When CaYbAsBr in R3m is calculated with r²SCAN+rVV10, the resistivity times mean free path along worst axis is 273 ×10⁻¹⁶ Ω m².
When Ca2ScS3 in P-3m1 is calculated with r²SCAN, the resistivity times mean free path along worst axis is 128 ×10⁻¹⁶ Ω m².
We ran r²SCAN on In$_{2}$NbRh$_{3}$ in P4/mmm, No. 123 and found that its resistivity times mean free path along worst axis is 12.9 ×10⁻¹⁶ Ω m².
When FeRh$_{3}$V$_{2}$ in Cmmm, No. 65 is calculated with r²SCAN, the resistivity times mean free path along worst axis is 11.9 ×10⁻¹⁶ Ω m² and the spin polarisation of current is -18 %.
We ran r²SCAN on PtRhSb$_{4}$ in P2$_{1}$/c, No. 14 and found that its resistivity times mean free path along worst axis is 23.4 ×10⁻¹⁶ Ω m².
When Li2Mg3Au2Cd in P-4m2 is calculated with r²SCAN, the resistivity times mean free path along worst axis is 12.7 ×10⁻¹⁶ Ω m².
When CuGe$_{4}$Pt$_{3}$Sr$_{2}$ in P$\bar{4}$m2, No. 115 is calculated with r²SCAN, the resistivity times mean free path along worst axis is 34.7 ×10⁻¹⁶ Ω m².
We ran r²SCAN on Pt$_{5}$Si$_{3}$Sr$_{2}$ in Ibam, No. 72 and found that its resistivity times mean free path along worst axis is 45.5 ×10⁻¹⁶ Ω m².
When CoScSn$_{4}$ in I4/mcm, No. 140 is calculated with r²SCAN, the resistivity times mean free path along worst axis is 31.7 ×10⁻¹⁶ Ω m².
When Au$_{2}$HfZn$_{3}$ in P6/mmm, No. 191 is calculated with r²SCAN, the resistivity times mean free path along worst axis is 20.5 ×10⁻¹⁶ Ω m².
When Rh$_{3}$Ru$_{3}$Ta$_{2}$ in Pmmm, No. 47 is calculated with r²SCAN, the resistivity times mean free path along worst axis is 10.2 ×10⁻¹⁶ Ω m² and the spin polarisation of current is -2 %.
We ran r²SCAN on CaPd$_{4}$Sr$_{2}$Zn$_{3}$ in P$\bar{4}$m2, No. 115 and found that its resistivity times mean free path along worst axis is 23.4 ×10⁻¹⁶ Ω m².